Relaxed structures from a DFT study of the gas-phase abstraction Cu(Me-amd) + CH3 → Cu(CH3NC(CH2)NCH3) + CH4; Me-amd: N,N'-dimethylacetamidinate

They can include metastable forms and fragments. Learned potentials proposed many of the starting structures.

A free molecule (4 C, 1 Cu, 8 H and 2 N atoms, doublet), relaxed in ωB97X-D3(BJ):
15
pbc="F F F"
Cu 2.464 0.244 0.475
C -1.308 -0.129 -0.252
H -1.675 -0.903 -0.928
H -2.037 0.536 0.213
C 0.107 0.011 0.02
N 0.598 0.947 0.844
C -0.255 1.891 1.525
H -0.98 1.407 2.208
H 0.369 2.557 2.139
H -0.829 2.536 0.832
N 1.034 -0.785 -0.53
C 0.687 -1.849 -1.442
H 0.185 -1.486 -2.36
H 1.607 -2.36 -1.761
H 0.032 -2.617 -0.985

The reactants' complex (5 C, 1 Cu, 12 H and 2 N atoms, doublet), relaxed in ωB97X-D3(BJ):
20
pbc="F F F"
Cu 0.136 -0.499 1.454
C -1.736 1.264 0.516
H -2.164 0.278 0.778
H -0.941 1.494 1.261
H -2.523 2.022 0.642
N -1.23 1.313 -0.83
C -0.37 0.431 -1.226
C 0.073 0.505 -2.67
H -0.219 -0.399 -3.227
H 1.166 0.605 -2.752
H -0.404 1.375 -3.136
N 0.15 -0.54 -0.402
C 0.994 -1.559 -1.014
H 1.926 -1.127 -1.417
H 0.475 -2.072 -1.841
H 1.272 -2.308 -0.259
C 0.764 -0.232 3.248
H 0.979 0.827 3.463
H 1.676 -0.814 3.459
H -0.021 -0.563 3.954
